First-principles data

| Crystal | Symmetry | System | Theory | Isotropic ¹⁷O hyperfine constant A$_{iso}$ [MHz] | Anisotropic ¹⁷O hyperfine coupling constant b (A∥ = a + 2b) [MHz] | ¹⁷O quadrupolar coupling constant C$_{Q}$ [MHz] | Atomic spin population (Voronoi partitioning) [electrons] |
|---|---|---|---|---|---|---|---|
| monoclinic HfO2 | P21/c | W on Hf's site next to Zr on Hf's site, charge 0, spin 1, about C1 symmetry, nucleus: O with 1 Zr at 2.04 Å, 1 W at 2.05 Å and 1 Hf at 2.11 Å, 2.05 Å from the atom with the most spin | DD-PBE0 on HSE06 geometries | 2.31 | -2.85 | -2.82 | 0.085 |